DFT results

Ba4ISbTe2 (space group I4/mmm) by vdW-DF-cx => hole conductivity effective mass (directional harmonic mean) 0.384 m0
BCl2KSe3Zn2 (space group R32) by DFT-LDA => hole conductivity effective mass (directional harmonic mean) 0.576 m0
AgO4PbSc (space group I-4) by WC (remark: doubtful: it relaxed to a cell whose proportions differ from the given one's by over 8%) => hole conductivity effective mass (directional harmonic mean) 3.817 m0
ordered Cs0.5Rb2.5CO3F (space group Pm) by r²SCAN (remark: doubtful) => hole conductivity effective mass (directional harmonic mean) 4.973 m0
ClH2LuSe2 (space group P2_1/m) by mBJ (remark: doubtful) => hole conductivity effective mass (directional harmonic mean) 0.822 m0
Cu2LaLuO2Te2 (space group P4mm) by r²SCAN => hole conductivity effective mass (directional harmonic mean) 0.425 m0
ordered Cd0.2Hg0.6Zn0.2S (space group R3m) by r²SCAN => hole conductivity effective mass (directional harmonic mean) 0.155 m0
AlBr5ClRb (space group P1) by GGA-PBEsol (remark: doubtful) => hole conductivity effective mass (directional harmonic mean) 5.205 m0
Al2GeMgN4 (space group I-42m) by TPSS (remark: doubtful) => hole conductivity effective mass (directional harmonic mean) 0.693 m0
ordered TiPtGe0.25Si0.75 (space group I-42m) by OFR2 => hole conductivity effective mass (directional harmonic mean) 0.713 m0
AsClSr2 (space group R-3m) by GGA-PBEsol => hole conductivity effective mass (directional harmonic mean) 0.554 m0, arithmetic mean of the Voigt and Reuss shear moduli 18.90 GPa, Hill Young's modulus E_H 47.15 GPa, elastic constant C11 64.77 GPa, elastic constant C12 20.87 GPa
AlO6Pb2Ta (space group Fm-3m) by GGA-PBEsol => hole conductivity effective mass (directional harmonic mean) 0.430 m0, arithmetic mean of the Voigt and Reuss shear moduli 98.01 GPa, Hill Young's modulus E_H 250.6 GPa, elastic constant C11 297.9 GPa, elastic constant C12 133.8 GPa
BeZnCd2SeTe3 (space group Amm2) by AM05+U => hole conductivity effective mass (directional harmonic mean) 0.217 m0, excess enthalpy over a mechanical mixture of Amm2 BeZn3SeTe3 and Amm2 BeCd3SeTe3 7.345 meV/atom
BaFS2Sc (space group P4/mmm) by mTASK => hole conductivity effective mass (directional harmonic mean) 0.560 m0
CdPSbSr2 (space group Cmc2_1) by TASK => hole conductivity effective mass (directional harmonic mean) 0.454 m0
CdIn2O6Si (space group R3) by rMS-RPBEl (remark: doubtful) => hole conductivity effective mass (directional harmonic mean) 1.631 m0